1. orthorhombic ordered ZnSe0.6Te0.4 in #44, uniaxially strained by -1% along [001]: DFT-PBEsol V/N 24.3 Å3/atom
2. InAuPdSn in P3m1: DFT (r2SCAN) V/N 21.3 Å3/atom
3. trigonal BC2V in #156: PET-OMat-S (machine-learned potential) V/N 9.1 Å3/atom
4. orthorhombic ordered W0.25Mo0.75S2 in #25, -0.75% (010) biaxial strain: rev-vdW-DF2 V/N 17.7 Å3/atom